Crystal; Space group; Case; Method; Remark; Result
WTi2C2Si; P3m1, No. 156; Mn-on-Ti substitution (Mn_Ti) (site 3 of 4), 1 out of 16; r2SCAN+rVV10; -; "spin polarisation near the Fermi level 1.26 %; total spin moment ms of the cell 2.428 μB; largest single-site spin moment (m_max) 2.383 μB"
Rh-Co-Ag compound RhCo2Ag; P3m1, No. 156; Zn-on-Co substitution (Zn_Co) (next to 9 Co and 3 Rh), 1 out of 18; r²SCAN; -; "spin polarisation near the Fermi level -47.74 %; total spin moment ms of the cell 38.47 μB; largest single-site spin moment (m_max) 2.157 μB"
Co-Ni-Al compound Co3Ni4Al7; P4mm, No. 99; Fe-on-Al substitution (Fe_Al) (site 1 of 7), 14.3% Fe doping; r²SCAN; -; "spin polarisation near the Fermi level -14.31 %; largest single-site spin moment (m_max) 3.166 μB"
GdSnO (gadolinium tin oxide); P4/nmm, No. 129; neutral vacancy on the O sublattice (V_O), 24-atom host supercell; HSE06; -; "spin polarisation near the Fermi level 14.37 %; largest single-site spin moment (m_max) 6.973 μB"
L12 MnPt3; Pm-3m; Bi substituting for Mn, 1 in 8; PBEsol; -; "spin polarisation near the Fermi level 29.56 %; total spin moment ms of the cell 29.99 μB; largest single-site spin moment (m_max) 3.827 μB"
MnPd3Ga2; P4/mmm; (110) surface, 4.4 Å film; r²SCAN; doubtful; spin polarisation near the Fermi level 13.79 %
Mg-Gd compound Mg3Gd; Fm-3m, No. 225; Ca-on-Gd substitution (Ca_Gd), 1 out of 8; r²SCAN; not the ground state; "spin polarisation near the Fermi level 3.89 %; total spin moment ms of the cell 51.91 μB; largest single-site spin moment (m_max) 7.313 μB"
YVGe (yttrium vanadium germanide); P4/nmm, No. 129; -; PBEsol; -; "spin polarisation near the Fermi level 5.06 %; largest single-site spin moment (m_max) 0.166 μB"
AmP; Fm-3m; (001) surface, 8.4 Å film; PBEsol; -; "spin polarisation near the Fermi level 99.28 %; largest single-site spin moment (m_max) 5.839 μB"
Mn-Fe-Ni compound MnFe2Ni3; P4/nmm, No. 129; (100)-oriented surface, 3.5 Å thick film; LDA; doubtful; spin polarisation near the Fermi level -56.20 %
Cu2ZnSnO4 (copper zinc tin oxide); Pmm2, No. 25; Mg-on-Cu substitution (Mg_Cu) (site 1 of 2), 1 out of 8; r2SCAN+D3(BJ); -; "spin polarisation near the Fermi level 6.64 %; total spin moment ms of the cell 2.781 μB; largest single-site spin moment (m_max) 0.629 μB"
Fe-Ir compound Fe7Ir; I4/mmm, No. 139; (100)-oriented surface, 8.0 Å thick film; PBEsol; doubtful; spin polarisation near the Fermi level 4.87 %
CaMnSb2 (calcium manganese antimonide); P4/nmm, No. 129; (100)-oriented surface, 4.3 Å thick film; HISS; "not the ground state; doubtful"; spin polarisation near the Fermi level -22.53 %
Rh-Ni compound Rh3Ni2; I4/mmm, No. 139; neutral Ni-on-Rh antisite (Ni_Rh) (next to 8 Ni and 4 Rh), 25-atom host supercell; r²SCAN; -; "spin polarisation near the Fermi level -25.25 %; total spin moment ms of the cell 21.34 μB; largest single-site spin moment (m_max) 1.001 μB"
Sr2FeNiO6 (strontium iron nickel oxide); Fm-3m, No. 225; -; PBEsol; doubtful; spin polarisation near the Fermi level -22.67 %
Fe4ZnGa; C2/m; (110) surface, 14.0 Å film; BEEF-vdW; doubtful; spin polarisation near the Fermi level -25.91 %
rocksalt gadolinium phosphide (001) surface; -; 11.3 Å thick film; PBEsol; doubtful; spin polarisation near the Fermi level 49.71 %
Rh-Pt-Zn compound RhPt2Zn; R-3m, No. 166; (10-10)-oriented surface, 7.9 Å thick film; r²SCAN; doubtful; spin polarisation near the Fermi level -8.56 %
ZrTi2V2N5 (zirconium titanium vanadium nitride); R-3m, No. 166; S-on-N substitution (S_N) (next to 6 V), 1 out of 20; vdW-DF2; -; "spin polarisation near the Fermi level -3.14 %; total spin moment ms of the cell 1.42 μB; largest single-site spin moment (m_max) 1.134 μB"
Ba3CaRh2O9; P-3m1; Ni substituting for Rh, 1 in 4; PBEsol; -; spin polarisation near the Fermi level -15.11 %
Co4Pd; R-3m; (11-20) surface, 5.1 Å film; PBEsol; doubtful; spin polarisation near the Fermi level -72.43 %
VPt2S4Te2; C2/m, No. 12; 2D slab, 2 monolayers; HISS; doubtful; spin polarisation near the Fermi level 14.04 %
Sr2IrGaO6; C2/m; neutral Sr vacancy, 30-atom cell; r²SCAN; doubtful; spin polarisation near the Fermi level -34.88 %
CrRu5Si4; P4/mmm; neutral Cr vacancy, 40-atom cell; r2SCAN+rVV10; not the ground state; "spin polarisation near the Fermi level 33.88 %; total spin moment ms of the cell 5.555 μB; largest single-site spin moment (m_max) 2.388 μB"